Cs16F15S (Fm-3m, cubic), (111) facet | r2SCAN (remark: perhaps lowered by a distortion) | surface energy: 0.20 J/m²
Mo24ScW7 (Fm-3m, cubic), (111) facet | r2SCAN | surface energy: 3.24 J/m²
Cu2SeSnTe3Zn (P1, triclinic), (1-11) facet | r2SCAN+rVV10 | surface energy: 0.50 J/m²
AgIn (Pnma, orthorhombic), (100) facet | r2SCAN | surface energy: 0.52 J/m²
Rh2ScSn2 (Pmmn, orthorhombic), (010) facet | r2SCAN | surface energy: 1.14 J/m²
CaMoO4 (calcium molybdenum oxide) (C2/m, monoclinic), (001) facet | r2SCAN | surface energy: 0.38 J/m²
Mn4NdSi2 (P42/mnm, tetragonal), (100) facet | r2SCAN | surface energy: 1.81 J/m²
CaCo3Si2 (Imma, orthorhombic), (130) facet | r2SCAN | surface energy: 1.90 J/m²
CTiV (I-42d, tetragonal), (101) facet | PBEsol | surface energy: 2.86 J/m²
Cu6Pt (R-3m, rhombohedral), (11-20) facet | r2SCAN | surface energy: 1.61 J/m²
Co3GePb5 (C2/m, monoclinic), (010) facet | r2SCAN | surface energy: 0.64 J/m²
BiCdSb (P1, triclinic), (10-2) facet | r2SCAN+rVV10 | surface energy: 0.46 J/m²
Bi4CsK4 (C2/m, monoclinic), (20-1) facet | r2SCAN+rVV10 | surface energy: 0.23 J/m²
Ba8N24TeW7 (P1, triclinic), (100) facet | r2SCAN (remark: may be polar) | surface energy: 0.46 J/m²
Si2H2S3 (P-421c), (111) surface | r2SCAN+rVV10 | surface energy: 0.16 J/m²
Mg3Pt5 (Cmmm, orthorhombic), (110) facet | r2SCAN+rVV10 | surface energy: 2.01 J/m²